Calculated properties

crystal	case	theory	remark	result
gas-phase dissociation Ru(CO)3(NCMe) → Ru(CO)3 + MeCN	NCMe: acetonitrile	B2GP-PLYP-D3(BJ)//ωB97X-D3(BJ)	not checked against measurements	bond dissociation energy at 0 K 1.58 eV
gas-phase dissociative electron attachment e⁻ + Ni(CO)(CNMe) → Ni(CNMe)⁻ + CO	CNMe: methyl isocyanide	r2SCAN-D4//ωB97X-D3(BJ)	not checked against measurements; the double hybrid and the other functionals disagree	thermochemical reaction threshold ΔE(0 K) 2.03 eV
gas-phase dissociation Bi(NMe2)2 → Bi(NMe2) + NMe2	-	CCSD(T)//ωB97X-D3(BJ)	not checked against measurements; a ground state's spin is unsure	bond dissociation energy at 0 K 1.45 eV
Si3Ge (P-4m2) with Sn on 0.694% of the Si sites (2.5×10²⁰ cm⁻³)	ordered alloy, periodic array of neutral dopants, site beside 2 Si and 2 Ge, at the undoped r2SCAN lattice, site symmetry mm2, no spin-orbit coupling	TASK on r2SCAN geometries	not checked against measurements; another form is close in energy, and other methods may prefer it	dopant-induced VB edge shift (host-core reference) 0.013 eV; fraction of spectral weight preserved at the valence band edge 99 %; Sn contribution to the valence band maximum 1.4 %; shift of the conduction band minimum on doping, referenced to the host atomic cores 0.001 eV; Bloch character retained by the conduction band edge 100 %; Sn character of the CBM 0.6 %
interstitial H in the Σ5 (310)[001] symmetric tilt GB of the L1_2 phase Al3Sc	solute coverage of one atom per 1.06 nm²	DFT (r2SCAN)	not checked against measurements	change in ideal work of separation per segregant atom, Rice-Wang thermodynamic model, segregant at its most favourable site on either fracture surface (negative if embrittling) -0.46 eV; Δ(2γ_int), solute at its most stable site on either fracture surface -0.07 J m⁻²; FS segregation energy of the solute from an interstitial site in bulk Al3Sc, minimum-energy site on either fracture surface (negative = bound) -1.20 eV
gaseous PtI3	name: platinum triiodide	B2GP-PLYP-D3(BJ)//ωB97X-D3(BJ)	not checked against measurements	VIE 8.52 eV; adiabatic electron affinity 3.76 eV
amorphous HfO2 on amorphous Al2O3	Hf atom (bonded to 6 O at 1.98 to 2.65 Å and 1 Al at 2.90 Å; 1.8 Å from the defect's centre; 0.3 Å into the amorphous HfO2 from the interface) at an O vacancy (charge 0; 0.5 Å into the amorphous Al2O3 from the interface) in a stack	PBEsol ΔSCF on HSE06 geometries	atoms' shifts narrowly missed their lab check; one small model of the interface; the frozen core made Hf's shifts 21% too large in test molecules	hafnium 4f binding energy minus its average over the interior of the amorphous HfO2 lacking the defect 0.10 eV; initial-state contribution to the Hf 4f core-level shift relative to the mean line position inside defect-free amorphous HfO2 0.29 eV; Hf 4f CLS, screening part (ref. mean line inside defect-free a-HfO2) -0.19 eV
AB-type thermal ALD of Rh on Rh(111) (A = [RhCl(CO)2]2, B = H2O2)	doses: 10 Pa for 2 s then 100 Pa for 10 s, with 5 s purges	a mean-field microkinetic model on RPBE//rev-vdW-DF2 (worse than guessing on published processes)	this model missed its lab check; the model has no sink for the precursor's carbon, so any that stays limits growth; unlimited, CVD-like growth from an endless supply of gas	net growth per cycle (GPC) of Rh at 200 °C 10 atoms/nm²; net growth per cycle (GPC) of Rh at 300 °C 870 atoms/nm²; net growth per cycle (GPC) of Rh at 400 °C 2400 atoms/nm²